Calculated properties

## SnSr2O4 (No. 138)
r2SCAN results
max. polar LO freq.: 735 cm⁻¹

## KMnCl3 (Pnma)
r²SCAN+U and HSE06 results
max. polar LO freq.: 284 cm⁻¹

## MnAlF5 (C2/c)
r²SCAN+U and HSE06 results
max. polar LO freq.: 792 cm⁻¹

## In2Te2Se (No. 109)
r²SCAN and r²SCAN+rVV10 results
max. polar LO freq.: 234 cm⁻¹

## In2AuCuS4 (No. 42)
r2SCAN results
max. polar LO freq.: 352 cm⁻¹

## ekanite (ThCa2Si8O20)
r2SCAN results
max. polar LO freq.: 1297 cm⁻¹

## orthorhombic Y2Mo3O12 (Pbcn)
r2SCAN results
max. polar LO freq.: 992 cm⁻¹

## AlSiO4H (No. 14)
r2SCAN results
max. polar LO freq.: 3045 cm⁻¹

## BiRbO2 (No. 15)
r2SCAN results
max. polar LO freq.: 593 cm⁻¹

## PuOF (No. 129)
r²SCAN and HSE06 results
max. polar LO freq.: 527 cm⁻¹

## SrS2O6 (No. 146)
r²SCAN and r²SCAN+rVV10 results
max. polar LO freq.: 1300 cm⁻¹

## CaSr2Se3 (No. 71)
r²SCAN and r²SCAN+rVV10 results
max. polar LO freq.: 236 cm⁻¹

## MoLaO4 (No. 15)
PBEsol+U results
max. polar LO freq.: 795 cm⁻¹

## ordered Hg0.5Cd0.5Te (No. 8)
r²SCAN and r²SCAN+rVV10 results
max. polar LO freq.: 158 cm⁻¹

## BiLaO3 (No. 148)
r2SCAN results
max. polar LO freq.: 604 cm⁻¹

## half-Heusler SnNiTi
r2SCAN results
max. polar LO freq.: 290 cm⁻¹

## La3Si6N11 (No. 100)
r2SCAN results
max. polar LO freq.: 1163 cm⁻¹

## BaCl2O6 (No. 43)
r2SCAN results
max. polar LO freq.: 1079 cm⁻¹

## Bi2Ca2Se5 (No. 164)
r²SCAN and r²SCAN+rVV10 results
max. polar LO freq.: 264 cm⁻¹

## CoAs2O6 (No. 162)
PBEsol+U results
max. polar LO freq.: 743 cm⁻¹

## FeBr3 (No. 148)
r²SCAN+U+rVV10 and HSE06 results
max. polar LO freq.: 269 cm⁻¹

## Y2CaTe2Se2 (No. 10)
r²SCAN and r²SCAN+rVV10 results
max. polar LO freq.: 259 cm⁻¹

## V2O2F3 (No. 2)
r²SCAN+U and HSE06 results
max. polar LO freq.: 861 cm⁻¹

## SnPdS (No. 198)
r2SCAN results
max. polar LO freq.: 296 cm⁻¹

## In2GeS (No. 122)
r²SCAN and r²SCAN+rVV10 results
max. polar LO freq.: 273 cm⁻¹

## IrSbTe (No. 198)
r2SCAN results
max. polar LO freq.: 219 cm⁻¹

## AlInFeF6 (No. 5)
r²SCAN+U and HSE06 results
max. polar LO freq.: 644 cm⁻¹

## NiPtC6N6 (No. 225)
r²SCAN and HSE06 results
max. polar LO freq.: 2295 cm⁻¹

## neighborite (MgNaF3)
r2SCAN results
max. polar LO freq.: 596 cm⁻¹

## AgBaBSe3 (No. 12)
r²SCAN and r²SCAN+rVV10 results
remark: has imaginary modes
max. polar LO freq.: 766 cm⁻¹

## InSbTe3 (No. 160)
r²SCAN and r²SCAN+rVV10 results
max. polar LO freq.: 170 cm⁻¹

## VFeMg14O16 (No. 47)
r²SCAN+U and HSE06 results
max. polar LO freq.: 710 cm⁻¹